| formula | symmetry | theory | result |
|---|---|---|---|
| CaMg15Ta8N24 | P1 | r2SCANh | mean atomic volume 13 Å^3/atom |
| Hf3InN | Cmcm, no. 63 | r2SCAN | formation enthalpy -1.0 eV atom⁻¹ |